According to r²SCAN, the (010) face of fergusonite YNbO₄ in C2/c, #15 has an ionization energy of 7.76 eV.
At the r²SCAN level, the (111) face of cubic Cr₃Si in Pm3̄n, #223 shows a work function of 4.21 eV. In the lab, Cr3Si (phase not stated) shows a work function of 3.23 eV (1400 K, thermionic emission).
According to RPBE, the (011̄1) face of trigonal Pt₂In₃ in P3̄m1, #164 (remark: on (01−11), next to In and Pt) has a barrier to splitting adsorbed O2 in RPBE of 0.579 eV and a barrier to splitting gaseous O2 in RPBE of 0.15 eV.
At the r²SCAN level, the (511̄) face of monoclinic TaW₁₅B₁₆ in C2, #5 shows a surface energy of 2.43 J/m².
According to G0W0 with the Bethe-Salpeter equation (from r2SCAN), SrCeO3 in R-3 has a calculated optical gap by G0W0 and the Bethe-Salpeter equation of 3.97 eV, an energy of the lowest direct exciton by G0W0 and the Bethe-Salpeter equation of 4.00 eV and a calculated binding energy of the exciton that the optical gap counts of 1.20 eV.
At the r²SCAN level, orthorhombic YZr₃N in Pmn2₁, #31 shows a calculated band gap of 0.00 eV.
At the r²SCAN level, Ca3Al2O6 in R-3 shows a density of 2.97 g/cm³, an energy above competing phases of 74 meV/atom and a cohesive energy of 5.99 eV/atom. In the lab, Ca3Al2O6 (Pa-3) shows a density of 3.029 g/cm³ (298 K).
According to HSE06, monoclinic ZnBe₂Se₃ in Cc, #9 has a volume of 18.9 Å³ per atom.
At the HSE06 level, triclinic Pb₁₅CoTe₂₄ in P1, #1 shows a calculated band gap of 1.02 eV.
At the r²SCAN level, the (101) face of tetragonal CaCu₉Sn₄ in I4/mcm, #140 shows a surface energy of 1.08 J/m².
At the r²SCAN level, a neutral N-site vacancy (V_N) in tetragonal Ca₂LaGeN in P4/mmm, #123 (N-rich limit) shows a formation energy of 3.82 eV.
According to r²SCAN, the (001) face of tetragonal ZrTa₂N in P4/nmm, #129 (slab: large) has an adsorption energy of N by r2SCAN of 0.92 eV.